Computed values

When the aqueous cleavage of the Si-N bond of Si(OPO(OH)2)(OH)2-NHSiH3 (a cluster model of nitride in phosphoric acid) by water (helped by H3PO4) (3 further explicit waters, etchant at 1 mol/L, associative path) is calculated with r2SCAN-D4/SMD//B3LYP-D4 (remark: this method missed its lab check; ωB97M-V's Si-N barriers are far below those from measured etch rates), the Gibbs energy barrier at 25 °C (largest rise from the reactants or any minimum reached first) is 21.7 kJ/mol and the log10 of the Eyring rate per bond in s⁻¹ (25 °C, 1 mol/L of etchant) is 9.0. We ran r2SCAN-D4/SMD//B3LYP-D4 on water attack on Si(OH)2F-F with Si–F bond rupture in aqueous media (3 further explicit waters, in pure water, an alternative to the lowest path found, associative path) (remark: this method missed its lab check) and found that its Gibbs energy barrier at 25 °C (largest rise from the reactants or any minimum reached first) is 42.7 kJ/mol. We ran LC-ωPBE-D3(BJ)/SMD//B3LYP-D4 on the rupture of the Si–N linkage of Si(NH2)2F–NHSiH3 (a molecular model of silicon nitride) by H3PO4 and H3O⁺ acting together in water (3 further explicit waters, etchant at 1 mol/L, its parts already together, associative path) (remark: this method missed its lab check; probably overstates the barrier, as another protonated group would leave first; ωB97M-V's Si-N barriers are far below those from measured etch rates) and found that its Gibbs energy barrier at 25 °C (largest rise from the reactants or any minimum reached first) is 50.5 kJ/mol and its log10 of the Eyring rate per bond in s⁻¹ (25 °C, 1 mol/L of preassociated etchant) is 3.9. We ran PBE0-D3(BJ)/SMD//B3LYP-D4 on the aqueous oxidation of the Si-Si bond of Si(SiH3)2(OH)-SiH3 (a cluster model of silicon) by H2O2 (1 further explicit water, etchant at 1 mol/L, an alternative to the lowest path found, one-step oxidation) (remark: this method missed its lab check) and found that its Gibbs energy barrier at 25 °C (largest rise from the reactants or any minimum reached first) is 116.4 kJ/mol.